First-principles data

1. single Re atom adsorbed on Au(100): r2SCAN+rVV10 (remark: the adatom is metastable, as it's lower once it enters or rearranges the surface) distance to the closest Au atom at the energetically most favorable site 2.60 Å, z_ad − z_top(clean) at the lowest-energy site 1.23 Å, Bader charge at the lowest-energy site 0.60 e, adatom local spin magnetic moment, magnitude, by Hirshfeld analysis at the energetically most favourable site 3.29 μB